First-principles data

Calculations on 3-atom tungsten cluster on the (100) surface of copper (without surface reaction) with RPBE (remark: the same calculation in r2SCAN+rVV10 missed its lab check) yield an energy of the heaped or upright form less the flat-lying form of 1.23 eV. With rev-vdW-DF2, we obtain for Bi5 cluster adsorbed on monolayer MoS$_2$ (without surface reaction) (remark: the same calculation in r2SCAN+rVV10 missed its lab check) an energy of the heaped or upright form less the flat-lying form of -0.87 eV.